amorphous In-Zn mixed oxide with a molar In-to-Zn ratio of 1:3, In atom (with a share of the trapped electrons; neighbours O at 2.21, 2.23, 2.27 and 2.42 Å; nearest metal Zn at 2.75 Å; 1.99 Å from the defect) at an O vacancy holding one H (charge -1; as H on metal; the missing O was bonded to 1 In and 3 Zn; nearest metals Zn at 1.3 Å, In at 2.0 Å, Zn at 2.1 Å, Zn at 2.3 Å and Zn at 3.1 Å) / LAK on r2SCAN geometries (remark: such values missed their lab check, which had only other elements; a learned potential made the glass; it may ionize in a larger cell; metals trap two of the electrons, and in HSE06 such forms are almost never as stable as charge +1) / quadrupole coupling C_Q of ¹¹⁵In -254 MHz / field-gradient asymmetry η 0.80